Computed values

With r2SCAN meta-GGA, we obtain for the Mn–Mn solute pair (both atoms on Rh lattice sites) in rhodium (Fm-3m, #225) (AFM pair configuration, d = 2.71 Å vs 2.69 Å on the ideal lattice, 4 host neighbors in common, 108-site cell) (remark: not checked against measurements; this functional magnetizes the host in some of these cells, perhaps spuriously) an E_↑↑ − E$_{current}$ of 0.100 eV.